[r²SCAN] mohite (dicopper tin trisulfide), Ni-for-Cu substitution (site 2 of 2), 1-in-12 replacement: substitution energy = 0.32 eV
[r²SCAN] Ru4Ir4Co [I4/mmm], neutral Ir vacancy, 27-atom cell: density of states within about 0.4 eV of the Fermi level = 0.960 states/eV per atom, spin polarisation near the Fermi level = -6.18 %, net spin moment of the cell = 3.987 μB, largest spin moment on one atom = 1.820 μB
[MS-PBEl] Mg-Ag-Ga compound Mg2AgGa8 [No. 123], neutral Ga vacancy (site 2 of 3), supercell of 33 atoms: density of states within about 0.4 eV of the Fermi level = 0.361 states/eV per atom
[SevenNet-l3i5 (machine-learned potential)] AlCrGaInO6 [No. 146]: volume = 10.4 Å³ per atom
[r2SCAN+D3(BJ)-ATM] titanium zirconium molybdenum selenide (Ti2ZrMoSe8), S-for-Se substitution (next to 1 Mo and 2 Ti) in a sheet, 1-in-16 replacement: density of states within about 0.4 eV of the Fermi level = 0.270 states/eV per atom, spin polarisation near the Fermi level = 53.83 %, net spin moment of the cell = 4.235 μB, largest spin moment on one atom = 1.634 μB
[r²SCAN] dicobalt boride (Co2B) [No. 140], P-for-B substitution, dopant: P, 25%: lattice constant a = 4.997 Å, lattice constant c = 4.357 Å, mean distance from the doped site to its 10 nearest neighbours = 2.198 Å, change in volume per atom = 5.488 %
[PBEsol] Mn4Fe3Ni5 [Cm], Pd substituting for Ni (site 5 of 5), 1 in 15 (remark: not the ground state; doubtful): density of states within about 0.4 eV of the Fermi level = 1.277 states/eV per atom, spin polarisation near the Fermi level = -7.70 %, net spin moment of the cell = 19.81 μB, largest spin moment on one atom = 2.139 μB
[r²SCAN] Mn2Ge [I4/mmm], (100) surface, 8.8 Å film: density of states within about 0.2 eV of the Fermi level = 0.655 states/eV per atom, spin polarisation near the Fermi level = -42.06 %
[PBEsol] Cr-Rh compound CrRh2 [No. 189], (10-10)-oriented surface, 6.1-Å-thick slab: work function = 4.91 eV
[r²SCAN] ordered FrCl0.25Br0.75 [No. 221], Se-for-Br substitution, 1-in-12 replacement: theoretical widest gap near the Fermi level = 2.616 eV, theoretical gap between filled and empty levels = 0.689 eV
[PET-MAD-S 1.6 (machine-learned potential)] Nb-W-Mo compound Nb2W6Mo3 [No. 12]: volume = 16.2 Å³ per atom
[rMS-RPBEl] indium gallium arsenide (In6GaAs7) [No. 8], Sn-for-In substitution (site 6 of 6), 1-in-18 replacement (remark: doubtful: it includes the strain energy of another functional's geometry): substitution energy = 0.59 eV
[r2SCAN+D3(BJ)-ATM] ordered Ta1.25Nb0.75C [No. 8], neutral Nb vacancy (site 1 of 3), 36-atom simulation cell, with respect to the elemental phases: defect formation energy = 5.12 eV
[r²SCAN] zinc mercury selenide (ZnHg2Se3) [No. 8]: volume = 27.1 Å³ per atom
[PBEsol] Nb-W-Rh compound Nb14WRh [No. 65], neutral Nb vacancy (site 2 of 6), 32-atom simulation cell, with respect to the elemental phases: defect formation energy = 3.03 eV
[HSE06] barium gallium tin antimonide (BaGaSnSb3) [No. 11]: density of states within about 0.4 eV of the Fermi level = 0.138 states/eV per atom
[HISS] tantalum chromium germanide (TaCrGe), (10-10)-oriented film, around 12 Å in thickness, indices relative to the ordered structure's axes, outermost Ta exchanged for Zr: theoretical band gap = 0.00 eV
[PBEsol] In-Ni-Bi compound InNiBi [No. 216], Al-for-Ni substitution, 1-in-8 replacement: density of states within about 0.4 eV of the Fermi level = 0.470 states/eV per atom
[HISS] titanium(I) fluoride (TiF) [No. 166], 2D slab, 4-layer-thick film: density of states within about 0.2 eV of the Fermi level = 0.238 states/eV per atom
[GAM] nickel platinum fluoride (Ni2PtF8) [No. 12] (remark: not the ground state; doubtful): mean electron mass = 2.22 electron masses
[PBEsol] dialuminum triselenide (Al2Se3), (110)-oriented film, around 7 Å in thickness: ionization potential = 6.17 eV
[vdW-DF2] PdGeS2Se [C2/m], Te substituting for S (2-fold site), 1 in 12 (remark: doubtful: it includes the strain energy of another functional's geometry): substitution energy = 0.73 eV
[LDA] rubidium mercury sulfide (Rb6HgS4) [No. 186], Tl-for-Hg substitution, 1-in-4 replacement (remark: doubtful: the moment doesn't fit the electron count, so bands are partly filled on this k-mesh): net spin moment of the cell = 0.755 μB, largest spin moment on one atom = 0.123 μB
[LDA] Ba-Pt-Au compound BaPt2Au3 [No. 191]: volume = 19.9 Å³ per atom
[r²SCAN] Hg2CdSeTe2 [No. 44], neutral Te vacancy (next to 2 Cd and 2 Hg), supercell of 30 atoms: theoretical widest gap near the Fermi level = 0.539 eV, theoretical gap between filled and empty levels = 0.539 eV
[LDA] strontium magnesium oxide (Sr3MgO) [No. 221], F-for-O substitution, 1-in-8 replacement (remark: doubtful: it includes the strain energy of another functional's geometry): substitution energy = 0.12 eV
[SCAN+rVV10] titanium tantalum nickel silicide (TiTaNi2Si4) [No. 25]: density of states within about 0.4 eV of the Fermi level = 0.559 states/eV per atom
[r²SCAN] W-Pt-Cu compound WPt2Cu [No. 123], (110)-oriented surface, 3.9-Å-thick slab: mean distance to the nearest neighbour = 2.603 Å, distance between the film's outermost nuclei = 2.015 Å, shortest distance between two atoms = 2.563 Å
[PBEsol] WSnS3Te [Imm2], (010) surface, 8.7 Å film: surface energy = 0.17 J/m²
[r²SCAN] manganese cobalt germanide (MnCoGe) [No. 194], Ru-for-Co substitution, 1-in-12 replacement: density of states within about 0.4 eV of the Fermi level = 0.474 states/eV per atom, spin polarisation near the Fermi level = -5.13 %, net spin moment of the cell = 51.23 μB, largest spin moment on one atom = 3.675 μB
[r²SCAN] Hf-Pt-Zn compound Hf5PtZn4 [No. 123]: energy of formation = -0.38 eV per atom
[rev-vdW-DF2] Ru-Ir-Cu-Al compound RuIrCu2Al8 [No. 21], neutral Cu-on-Al antisite (next to 11 Al, 2 Cu and 2 Ru), 36-atom simulation cell, with respect to the elemental phases (remark: doubtful: it includes the strain energy of another functional's geometry): defect formation energy = 0.92 eV